Computed values

α-cristobalite SiO2(101) with 4.9 single silanols per nm², gain peak (mostly the O-C stretch of CH3 bonded to O) in the infrared difference spectrum (after less before, reacting groups only, field normal to the surface, 20 cm-1 line width) of the step Hf-O-H* + Ti(OMe)4 → Hf-O-Ti(OMe)3* + MeOH (earlier: HfCl4 binds at O-H and loses Cl as HCl, then H2O replaces the grafted group's Cl with OH, releasing HCl (three times)), 1.6 nm² cell / r²SCAN+rVV10 (remark: such values missed their lab check in r2SCAN+rVV10; the product may have lower forms) / harmonic frequency ω: 1146 cm⁻¹
wurtzite GaN (P63mc), Al on Ga's site next to interstitial N, charge +1, Cs symmetry, local vibrational mode: the highest of 6, mainly a stretch of N-N / HSE06 at r²SCAN's lattice / harmonic frequency ω: 1578 cm⁻¹
GaAs, nearest-neighbor $\mathrm{V_{As}}$–$\mathrm{Be_{Ga}}$ pair, charge +2, C3v symmetry, local vibrational mode: the highest of 2, 2-fold degenerate / RPBE at r²SCAN's lattice / ω$_{harm}$ (64-site cell, 1 k-point): 597 cm⁻¹
hydroxylated m-HfO$_2$($\bar{1}$11) (2.3 terminal OH and 2.3 μ-OH per nm²), band of the bend of OH bonded to Hf (one mode per cell) at the reacting site before the step O-H* + GaEt3 → O-GaEt2* + C2H6, supercell cross-section 1.3 nm² / PBEsol (remark: such values missed their lab check in r2SCAN+rVV10) / harmonic frequency ω: 685 cm⁻¹
amorphous InGaZnO4 with 6.9 OH per nm², band of the O-H stretch of weakly hydrogen-bonded OH bonded to two Zn (one mode per cell) at the reacting site after the step O-H* + O-MoO2Cl* → (O)2MoO2* + HCl (earlier: MoO2Cl2 binds at O-H and loses Cl as HCl), 1.2 nm² cell / r²SCAN+rVV10 (remark: such values missed their lab check in r2SCAN+rVV10; one small patch, and a learned potential made the glass; the product may have lower forms) / harmonic frequency ω: 3777 cm⁻¹ / harmonic frequency ω of the deuterated analog (D for H): 2750 cm⁻¹
clean (0001) surface of the β polymorph of Si$_3$N$_4$, band of the antisymmetric Si-N stretch of N bonded to three Si (mixed with the skeletal bend at Si bonded to four N; the lower in wavenumber of 2 such; one mode per cell) at the reacting site after the step SiMe3(NMe2) → SiMe3* + NMe2*, supercell cross-section 1.5 nm² / r²SCAN+rVV10 (remark: such values missed their lab check in r2SCAN+rVV10; the product may have lower forms) / harmonic frequency ω: 866 cm⁻¹ / harmonic frequency ω of the deuterated analog (D for H): 861 cm⁻¹
bare Cu(111) surface, band of the Mo-O stretch of O bonded to Mo (one mode per cell) at the reacting site after the step MoOCl4 → MoOCl3* + Cl*, supercell cross-section 0.9 nm² / PBEsol (remark: such values missed their lab check in r2SCAN+rVV10; the product may have lower forms) / harmonic frequency ω: 988 cm⁻¹
H/Si(111) (H-capped everywhere but the reacting site), band of the scissor of SiH2 bonded to two Si (one mode per cell) at the reacting site after the step Si2H6(g) → Si2H5* + H* (at two neighbouring top atoms (bare Si and bare Si)), supercell cross-section 1.2 nm² / PBEsol (remark: the product may have lower forms) / harmonic frequency ω: 860 cm⁻¹
zinc-blende InP (F-43m), P on In's site, charge 0, C3v symmetry, local vibrational mode: the 4th highest of 6, mostly of atoms other than the defect's P, 2-fold degenerate, in a phonon gap / r2SCAN (remark: its lab check passed, but had no case like this) / harmonic frequency ω: 267 cm⁻¹
cubic Y$_2$O$_3$ (No. 206), nearest-neighbor $\mathrm{V_{O}}$–$\mathrm{N_{O}}$ pair, charge +1, C1 symmetry, local vibrational mode: the only one, mainly a stretch of Y-N / PBEsol at r²SCAN's lattice (remark: its lab check passed, but had no case like this) / harmonic frequency ω: 647 cm⁻¹
bare Mo(110) surface, band of the antisymmetric deformation of CH3 bonded to C (one mode per cell) at the reacting site before the step Et* → CH2=CH2* + H* (earlier: Et is adsorbed alone), supercell cross-section 1.1 nm² / rev-vdW-DF2 (remark: such values missed their lab check in r2SCAN+rVV10) / harmonic frequency ω: 1300 cm⁻¹
Ir(111) with 0.25 ML of O in fcc hollows, (2×2), band of the symmetric Ir-O stretch of O bonded to two Ir and Ru (one mode per cell) at the reacting site after the step RuCp2 → Ru(C5H5)* + C5H5*, supercell cross-section 1.0 nm² / rev-vdW-DF2 (remark: such values missed their lab check in r2SCAN+rVV10; the product may have lower forms) / harmonic frequency ω: 428 cm⁻¹
AlN(10-10), with one OH on each top Al and one H on each top N, band of the bend of NH bonded to three Al (the 3rd highest in wavenumber of 3 such; 2 modes per cell) at the reacting site after the step O-H* + MoO2Cl2 → O-MoO2Cl* + HCl, 0.9 nm² cell / PBEsol (remark: the product may have lower forms) / intensity-weighted mean harmonic frequency: 858 cm⁻¹
4H-SiC, nearest-neighbor $\mathrm{V_{C}}$–$\mathrm{Mg_{Si}}$ pair, 4H polytype, charge 0, Cs symmetry, local vibrational mode: the 2nd highest of 3, mostly of atoms other than the defect's Mg, in a phonon gap / PBEsol at r²SCAN's lattice (remark: its lab check passed, but had no case like this) / harmonic frequency ω: 685 cm⁻¹
ZnO, point defect $\mathrm{S_{O}}$, charge 0, C3v symmetry, local vibrational mode: the 2nd highest of 2, mainly a stretch of Zn-S, in a phonon gap / HSE06 at r²SCAN's lattice (remark: its lab check passed, but had no case like this) / harmonic frequency ω: 356 cm⁻¹
diamond-cubic Ge (Fd-3m), Al on Ge's site next to P on Ge's site, at the measured lattice, charge 0, C3v symmetry, local vibrational mode: the 3rd highest of 3, 2-fold degenerate / RPBE / ω$_{harm}$ (64-site cell, 1 k-point): 338 cm⁻¹
HfZrO4 (Pc), C on O's site next to La on Hf's site, polar orthorhombic phase, Hf and Zr in alternate (001) planes, charge -1, at a 4-fold site of O, C1 symmetry, local vibrational mode: the only one, an asymmetric Zr-C-Hf stretch / PBEsol at r²SCAN's lattice (remark: its lab check passed, but had no case like this) / harmonic frequency ω: 841 cm⁻¹
H-terminated Si$_{0.5}$Ge$_{0.5}$(100)-(2×1) (one H per dimer atom), band of the Si-H stretch of SiH bonded to Ge and two Si (mixed with the Si-H stretch of SiH bonded to two Ge and Si; Si-H stretch of SiH bonded to three Ge; one mode per cell), supercell cross-section 1.2 nm² / PBEsol (remark: one random arrangement of the alloy) / harmonic frequency ω: 2092 cm⁻¹
bare Au(111), gain peak (mostly the antisymmetric deformation of CH3 bonded to N) in the infrared difference spectrum (after less before, reacting groups only, field normal to the surface, 20 cm-1 line width) of the step SiMe3(NMe2) → SiMe3* + NMe2*, 1.2 nm² cell / r²SCAN+rVV10 (remark: such values missed their lab check in r2SCAN+rVV10; the real surface's full reconstruction is left out; the product may have lower forms) / harmonic frequency ω: 1473 cm⁻¹